According to HSEsol, the (10-10) face of Al<sub>4</sub>MgSr in P6/mmm (8.0 Å thick film) has a theoretical VBM–CBM gap of 0.0 eV. At the r²SCAN level, the (101) face of Ag<sub>2</sub>ScY<sub>3</sub> in P4/mmm (6.8 Å thick film) shows a theoretical VBM–CBM gap of 0.0 eV. At the HSE06 level, the (100) face of Al<sub>4</sub>As<sub>5</sub>Ga in I-4m2 (8.0 Å thick film) shows a theoretical VBM–CBM gap of 1.8 eV. At the PBEsol level, MoNi<sub>2</sub>Ru<sub>2</sub>Si<sub>6</sub>Ta in Cm shows a theoretical VBM–CBM gap of 0.0 eV.